Crystal, Symmetry, Method, Result
Ti2MnCo, P4/mmm, r2SCAN meta-GGA, size of the Mn NMR quadrupolar coupling C_Q 15.7 MHz; highest ν_NQR(Mn) 4.71 MHz; V_zz at the Co nucleus -2.88 ×10²¹ V/m²; EFG asymmetry (Co) 0.01; size of the Co NMR quadrupolar coupling C_Q 29.3 MHz; highest ν_NQR(Co) 6.28 MHz
CsRb₄CuO₂Se, "P4/mmm, no. 123", r2SCAN+rVV10, size of the Rb NMR quadrupolar coupling C_Q 39.2 MHz; highest ν_NQR(Rb) 19.6 MHz; V_zz at the Cu nucleus -9.97 ×10²¹ V/m²; EFG asymmetry (Cu) 0.00; size of the Cu NMR quadrupolar coupling C_Q 53.1 MHz; highest ν_NQR(Cu) 26.5 MHz
MgMnF₆, "R-3, no. 148", r2SCAN+U, size of the Mn NMR quadrupolar coupling C_Q 1.38 MHz; highest ν_NQR(Mn) 0.414 MHz; V_zz at the F nucleus 15.0 ×10²¹ V/m²; EFG asymmetry (F) 0.13
LuNb6Cl18, R-3, r2SCAN+rVV10, size of the Nb NMR quadrupolar coupling C_Q 52.9 MHz; highest ν_NQR(Nb) 8.81 MHz
Li₃Sc₃TiSe₈, "R-3m, no. 166", r2SCAN meta-GGA, size of the Sc NMR quadrupolar coupling C_Q 1.74 MHz; highest ν_NQR(Sc) 0.371 MHz; V_zz at the Ti nucleus -0.61 ×10²¹ V/m²; EFG asymmetry (Ti) 0.00; size of the Ti NMR quadrupolar coupling C_Q 3.65 MHz; highest ν_NQR(Ti) 0.782 MHz
HfZr2IrAu2In3, Amm2, r2SCAN meta-GGA, size of the Zr NMR quadrupolar coupling C_Q 12.9 MHz; highest ν_NQR(Zr) 3.87 MHz
potassium scandium tungstate, "C2/c, no. 15", r2SCAN meta-GGA, size of the Sc NMR quadrupolar coupling C_Q 21.0 MHz; highest ν_NQR(Sc) 4.42 MHz; V_zz at the W nucleus 23.2 ×10²¹ V/m²; EFG asymmetry (W) 0.71
NaZn₃(CO₃)₄, "R32, no. 155", r2SCAN meta-GGA, size of the Zn NMR quadrupolar coupling C_Q 2.94 MHz; highest ν_NQR(Zn) 0.814 MHz